Computed values

When the (10-10) surface of silicon(IV) oxide (R32, No. 155) (4.6 Å thin film) is calculated with WC, the EA is 2.93 eV. Experimentally, SiO2 (phase not stated) has an electron affinity of 0.9 eV.